{"formula": "atomic H adsorbed on a free monolayer of WSe2", "case": "coverage 0.66 per nm²", "xc": "RPBE-D3//r²SCAN+rVV10", "remark": "not checked against measurements", "adsorption energy, defined as E(adsorbate/surface) − E(surface) − E(free adsorbate) [eV]": -0.88, "energy of adsorption from half an isolated H2 molecule [eV]": 1.41}
{"formula": "the gas-phase dissociation IrCp(SMe2) → Ir(SMe2) + Cp", "xc": "PBE0-D3(BJ)//ωB97X-D3(BJ)", "remark": "not checked against measurements; a ground state's spin is unsure", "bond dissociation energy at 0 K [eV]": 3.49}
{"formula": "reaction Ru(CH3)Cp(CO)2(g) + 14 H2O(g) → Ru(s) + 8 CO2(g) + 18 H2(g)", "xc": "ωB97M-V with measured sublimation enthalpies", "remark": "this method missed its lab check", "change in enthalpy on reaction, ΔH, at 298 K [eV]": 4.51}
{"formula": "hydrolysis of the Si–N bond in the SiBN cluster model Si(OH)3-NHBH2 by H2O in aqueous solution", "case": "associative route in pure H₂O, 3 explicit waters in addition to the reactants", "xc": "ωB97M-V/SMD//B3LYP-D4", "remark": "this method missed its lab check; ωB97M-V's Si-N barriers are far below those from measured etch rates", "maximum Gibbs energy rise from the reactants or any minimum to a later transition state at 25 °C [kJ mol⁻¹]": 111.9, "lg(k/s⁻¹) per bond from Eyring theory in pure H2O at 25 °C": -6.8}
{"formula": "Σ37 (750)[001] symmetric tilt grain boundary in fcc Rh", "xc": "PBEsol + Landauer transport", "remark": "the same calculation in r2SCAN missed its lab check", "specific resistance [fΩ m²]": 0.243, "mean reflection coefficient for electrons [%]": 36.1, "Landauer conductance divided by cross-sectional area [×10¹⁵ S/m²]": 1.486}
{"formula": "amorphous In-Ga-Zn-O (In:Ga:Zn = 10:1:1)", "case": "O atom (bonded to 3 In and 1 Zn; 3.85 Å from the defect) at an O vacancy holding one H (charge -1; as H on metal; the missing O was bonded to 4 In; nearest metals In at 1.7 Å, In at 1.9 Å, In at 2.2 Å, In at 3.1 Å and In at 3.7 Å)", "xc": "DFT-r2SCAN", "remark": "not checked against measurements; a learned potential made the glass; it may ionize in a larger cell; metals trap two of the electrons, and in HSE06 such forms are almost never as stable as charge +1; without the cell's charged background, about 0.2 eV higher per unit of positive charge; with the core hole its sign may differ", "initial-state O 1s core-level binding energy shift relative to the O average in the defect-free film [eV]": 0.17, "defect-induced initial-state shift in the O 1s binding energy of the same atom [eV]": 0.00}
{"formula": "SiO2 on Si(001) (model 2)", "case": "Si dangling bond (backed by three Si, a centre of the Pb family) near the interface, 1.2 Å into the Si from interface 2, total charge 0, reaction: Si-H + H′2 → Si-H′ + HH′", "xc": "DFT-r2SCAN", "remark": "one path at one site in one model; the reactants have a lower arrangement; only H's modes are counted; the same calculation in HSE06 missed its lab check", "ZPE(TS) − ZPE(initial state), H isotope [eV]": -0.057, "zero-point vibrational energy (ZPVE) correction to the forward barrier height, deuterium case [eV]": -0.040, "ΔE_ZPE,rev (H) [eV]": -0.066, "zero-point vibrational energy correction to the reverse activation barrier, deuterium isotope [eV]": -0.046, "ΔZPE of reaction for H [eV]": 0.008, "ZPE correction to the reaction energy (D) [eV]": 0.006}
{"formula": "single O vacancy near where noncrystalline Al2O3 meets the (11-20) face of ZnO", "case": "0.5 Å into the amorphous Al2O3 from interface 1, total charge +1, reaction: H in the O vacancy → the vacancy + H on a nearby anion", "xc": "r²SCAN + harmonic transition-state theory", "remark": "one path at one site in one model; only H's modes are counted; no tunnelling; not checked against measurements", "deuterium kinetic isotope effect (k_H/k_D) on the forward rate constant at 125 °C": 2.0, "deuterium kinetic isotope effect (k_H/k_D) on the forward rate constant at 400 °C": 1.6, "deuterium kinetic isotope effect (k_H/k_D) for the backward reaction at 125 °C": 4.6, "deuterium kinetic isotope effect (k_H/k_D) for the backward reaction at 400 °C": 2.6}